Simulation summary

harmonic transition-state theory on rev-vdW-DF2 run on *CH3NHCH → *CH3NHC + *H on CoSi2(111) (Si-terminated) (remark: this method missed its lab check on barriers) finished: lg(k_fwd/s⁻¹) at 200 °C = 5.6, lg(k_fwd/s⁻¹) at 300 °C = 7.1, lg(k_fwd/s⁻¹) at 400 °C = 8.2, log10 of the site-normalized backward rate constant in s⁻¹ at unit coverages, 300 °C = 5.8
r2SCAN run on am-InGaZnO4, O atom (bonded to 1 In and 2 Ga; 2.92 Å from the defect) at an O vacancy holding one H (charge +1; as H on metal; the missing O was bonded to 1 In and 3 Zn; nearest metals Zn at 1.8 Å, Zn at 2.0 Å, In at 2.2 Å, Zn at 2.6 Å and Ga at 3.3 Å) (remark: not checked against measurements; a learned potential made the glass; without the cell's charged background, about 0.2 eV higher per unit of positive charge; with the core hole its sign may differ) finished: initial-state O 1s core-level binding energy shift relative to the O average in the defect-free film = -0.01 eV, initial-state O 1s core-level shift (CLS) from the same atom's binding energy in the pristine structure = 0.23 eV
HSE06-D3(BJ) on r2SCAN+rVV10 geometries run on one Ne atom on free-standing monolayer h-BN with a four-atom hole (one N and its three neighbours) whose 6 rim atoms each carry one H, at its physisorption site finished: theoretical gap between the highest occupied and lowest unoccupied states at Γ for a sheet supercell of 74 atoms = 5.53 eV
B2GP-PLYP-D3(BJ)//ωB97X-D3(BJ) run on dissociative attachment process e + TaF(OH) → F + Ta(OH)⁻ in the gas phase (remark: not checked against measurements; a ground state's spin is unsure) finished: thermodynamic energy threshold E_thr at 0 K = 6.31 eV
PBE0-D3(BJ)//ωB97X-D3(BJ) run on the gas-phase dissociation SnCl2(NEt2) → SnCl(NEt2) + Cl (remark: not checked against measurements) finished: bond dissociation energy D_0 = 2.35 eV
r2SCAN+rVV10 run on model native oxide of W: a-WO3, 4.1 OH nm⁻², reaction O-H* + Hf(MeCp)2Me(OMe) → O-Hf(MeCp)2(OMe)* + CH4 (Hf(MeCp)2Me(OMe) = methoxo(methyl)bis(methylcyclopentadienyl)hafnium), 1.46 nm² supercell (remark: this method missed its lab check on barriers; an approximate top, which may be no true saddle; one patch of a glass that a learned potential made) finished: activation barrier from the adsorbed state = 0.62 eV, TS energy relative to separated reactants = -0.79 eV
HSE06 on r2SCAN geometries run on amorphous In-Ga-Zn oxide (In:Ga:Zn = 1:3:2), nearest metal to an H on metal at interstitial H (charge -1) (remark: such values missed their lab check; a learned potential made the glass; some sites include a lasting rearrangement of the glass; most sites probably have a lower form) finished: mean absolute ⁷¹Ga quadrupolar coupling constant C_Q over 6 sites where that atom is Ga = 23.6 MHz, ⁷¹Ga nuclear quadrupole coupling constant C_Q (smallest absolute value, 6 sites with Ga in that position) = 15.5 MHz, magnitude of the strongest ⁷¹Ga NMR quadrupolar coupling C_Q among 6 such Ga sites = 41.3 MHz, SD (1σ) of absolute ⁷¹Ga C_Q values (6 Ga sites) = 9.5 MHz, size of the quadrupole coupling C_Q of ⁷¹Ga (mean over the 3 sites where it's bonded to 3 O and 1 H) = 19.7 MHz, size of the quadrupole coupling C_Q of ⁷¹Ga (mean over the 3 sites where it's bonded to 4 O and 1 H) = 27.5 MHz
rev-vdW-DF2 run on HCl adsorbed on Rh(111) (remark: this method missed its lab check on binding energies) finished: harmonic ΔG_ads at 200 °C, 10 Pa = 0.61 eV, harmonic ΔG_ads at 300 °C, 10 Pa = 0.80 eV, harmonic ΔG_ads at 400 °C, 10 Pa = 0.98 eV
rev-vdW-DF2 run on the reaction SiCl2OCH(CH2N(CH3)2)(CH3)* → dmap* + SiCl2* on Ni/Si-terminated NiSi(111), dmap: 1-dimethylamino-2-propoxide finished: d(O–Si) at the transition state for the bond being cleaved = 2.24 angstrom, ν_imag of the transition state (magnitude, slab frozen) = 167 cm-1, net atomic Bader charges summed over the adsorbate in the transition state = -0.58 e, zero-point energy contribution to the forward activation barrier = -0.01 eV
HSE06 run on zinc-blende GaP (F-43m), N on P's site, in its lowest form at each charge (remark: not checked against measurements) finished: ΔEf (q = 0) at a hydrostatic volume change ΔV/V0 = -1.5% = -189 meV, ΔEf (q = 0) at a hydrostatic volume change ΔV/V0 = +1.5% = 182 meV, formation enthalpy change of the defect in charge state 0 with -2% equibiaxial strain in the (001) plane = -295 meV, formation enthalpy change of the defect in charge state 0 with +2% equibiaxial strain in the (001) plane = 270 meV, ΔE^f (q = 0, σ ∥ [110], ε = -1%) = -70 meV, ΔE^f (q = 0, σ ∥ [110], ε = +1%) = 68 meV
r2SCAN+rVV10 run on β-Si3N4(0001) with 6.0 × 10¹⁴ OH/cm² and 6.0 × 10¹⁴ NH/cm², etch step (*N)2(*NH)Si(OH) + H2O(g) → (*N)2Si(OH)2···*NH2 (H2O adding across the Si-N back bond (to *NH)), 1.50 nm² surface cell (remark: the surface is metastable, as it has a lower form; charges from the smooth valence density) finished: Bader charge QB (reacting Si, TS) = 3.10 e, Bader charge QB (reacting N, TS) = -1.87 e, Bader charge QB (reacting O, TS) = -1.36 e, Bader charge QB (reacting H, TS) = 0.56 e
scalar-relativistic r2SCAN run on free pair of neutral silicon and silver atoms, sign convention: + for a positive Ag end, state: lowest found finished: electric dipole moment at an internuclear distance of 1.1 Å = 0.21 D, electric dipole moment at an internuclear distance of 1.2 Å = 0.39 D, electric dipole moment at an internuclear distance of 1.3 Å = 0.60 D, electric dipole moment at an internuclear distance of 1.4 Å = 0.84 D, electric dipole moment at an internuclear distance of 1.5 Å = 1.10 D, electric dipole moment at an internuclear distance of 1.6 Å = 0.58 D